Computed values

Formula & System & Functional & Remark & Result \\
\hline
Pca2₁ ZrO$_2$ with 6.25% Ga on cation sites, compensated by vacancies on 1.56% of O sites & epitaxial constraint: polar phase (001), biaxial strain -2%, orientation of lowest energy for this phase, 1 SQS, Zr$_{30}$Ga$_2$O$_{63}$ & DFT-PBEsol & not checked against measurements & shortest edge length of the pseudo-cubic unit cell 4.940 angstrom; length of the middle pseudocubic axis 5.142 angstrom; largest of the three pseudocubic cell lengths 5.267 angstrom \\
ferroelectric orthorhombic (Pca2_1) Hf$_{0.5}$Zr$_{0.5}$O$_2$(001) sandwiched between RuAl(110) electrodes under short-circuit conditions & 8 cation planes thick, ordered alloy, CsCl-type RuAl strained to fit the film, abrupt single-domain model, polarization counted from cubic fluorite, with 1/2 O removed and 1/2 N added for each outermost cation at its top interface & TASK on r2SCAN+rVV10 geometries & not checked against measurements & average electron barrier of the two contacts, poled up minus poled down 0.01 eV \\
cubic gallium(III) phosphide & gallium-on-phosphorus antisite, charge 0, spin 1, about C3v symmetry, nucleus: Ga with 3 P at 2.33 to 2.36 Å and 1 Ga at 2.50 Å, 2.5 Å from the atom with the most spin, mean of 3 alike & DFT-HSE06 & the ground state is unsure & Voronoi spin population of the atom 0.209 electrons; s-orbital spin population in the atom's PAW sphere 0.027 electrons; l = 1 component of the spin population in the atom's PAW sphere 0.153 electrons; d-projected spin magnetization within the atom's PAW sphere 0.018 electrons \\
short-circuited Mo(110)/Pca2_1-HfO$_2$(001)/Mo(110) heterostructure & 10 cation layers in the film, Mo (bcc, Im-3m) strained to the film's in-plane lattice, sharp-interface monodomain model, P defined with respect to cubic fluorite & PBEsol with a finer k-mesh on r2SCAN+rVV10 geometries & the same calculation in HSE06 missed its lab check & electron barrier height for polarization directed away from the interface 1.65 eV; electron barrier height for polarization directed toward the interface 2.08 eV; E$_F$ − E$_V$ at the interface that the polarisation points away from 2.74 eV; φ$_{Bp}$ at the interface where P points from the film into the electrode 2.31 eV \\
initially clean Ru(10$\bar{1}$0) surface with O at a coverage of 17.4 × 10¹⁴ cm⁻² & recoil ejection of O from the surface, momentum imparted along the outward normal to the topmost atom, O, held to the surface by 2 O-Ru bonds, 0.92 nm² surface cell at 0 K & r2SCAN molecular dynamics & not checked against measurements & outward kinetic energy of the emitted oxygen atom far from the surface, estimated for a recoil of 6.749 eV 0.07 eV; outward kinetic energy of the emitted oxygen atom far from the surface, estimated for a recoil of 8.633 eV 2.29 eV \\
fluorinated α-Al$_2$O$_3$(0001), θ(F) = 15.3 nm⁻² & ligand transfer F* + Al(C2H5)3 → C2H5* + AlF(C2H5)2, which hands C2H5 to a top Al atom (originally bonded to 3 O and 3 F), simulation cell with a 1.37 nm² cross-section parallel to the surface & r2SCAN+rVV10 & not checked against measurements; a surface atom is also pulled from its site & reaction energy to the adsorbed products, referenced to the separated reactants, excluding desorption 0.28 eV \\
reaction Ni(acac)2* → Ni(CH3C(O)CHC(CH2)O)(acac)* + H* on Ni/Si-terminated NiSi(010) (axes b < a < c) & acac: acetylacetonate & optB88-vdW//rev-vdW-DF2 & the same calculation in rev-vdW-DF2 missed its lab check; the barrier may be far too high, as the path may not begin at the reactant's lowest pose & activation barrier relative to the adsorbed reactant 1.02 eV; E$_{TS}$ relative to the gas-phase reactant -2.72 eV \\
gas-phase protolysis YCp3 + HI → YCp2I + CpH & - & PBE0-D3(BJ)//ωB97X-D3(BJ) & the same calculation in ωB97M-V missed its lab check on transition metals' reaction enthalpies & reaction enthalpy ΔH$_r$ (298 K) -54.0 kJ mol⁻¹ \\